| Compound | Space group | Method | Remark | E_form [eV per atom] |
|---|---|---|---|---|
| AgInSn | Imm2, no. 44 | BLYP | doubtful: it includes the strain energy of another functional's geometry | 0.26 |
| BaNiAuAl2 | P4/nmm | DFT-PBE | - | -0.39 |
| ordered CuBr1.5I0.5 | P-6m2, no. 187 | SevenNet-0 (machine-learned potential) | - | -0.27 |
| Sn3S2Se | P-3m1, no. 164 | MACE-MPA-0 (machine-learned potential) | - | -0.41 |